Computed values

compound & case & method & surface energy σ [J/m^2] \\
\hline
B19 VPt(001) & 14.2 Å thick film & MEAM (force field) & 2.4 \\